Computed values

[r²SCAN with HSE06 band edges] olivine-type Mg2S4Si (space group Pnma, #62), antisite Si on the S sublattice, 8d site (0.17, 0.52, 0.25), growth conditions most favorable to the defect (remark: further charges may be stable): midgap formation energy = 3.60 eV
[r²SCAN with HSE06 band edges] tetragonal AlGaS4Sr (space group P4/nbm, #125) (remark: only lower bounds): Fermi-level limit for hole doping measured upward from the top of the valence band = 0.58 eV, n-type pinning energy below the conduction band minimum = 0.27 eV